Simulation summary

When Ag$_{3}$Zn$_{6}$GaB$_{2}$O$_{12}$ (#23) is calculated with LDA (remark: doubtful: it includes the strain energy of another functional's geometry), the ΔH$_{mix}$ relative to AgZn$_{2}$BO$_{4}$ (I$\bar{4}$2m) and AgZn$_{2}$GaO$_{4}$ (I$\bar{4}$2m) is 8.534 meV per atom.